Q: What does r2SCAN give for TlCuBrI (P3m1)?
A: The V/N is 36 Å3/atom.

Task: estimate the r2SCAN result for Sn₂ZrPbO₆ (P4mm) (P = 5 GPa) (remark: doubtful).
Answer: hole conductivity effective mass (directional harmonic mean) 0.739 m0

Task: estimate the PBEsol result for YSe2 (P42/mnm).
Answer: formation energy from the elements -1.2 eV atom⁻¹

Q: What does HSE06 give for Co₃CuAl₃ (R3m) (+1.5% uniaxial deformation along [0001])?
A: The total magnetic moment per atom is 0.7 μB per atom.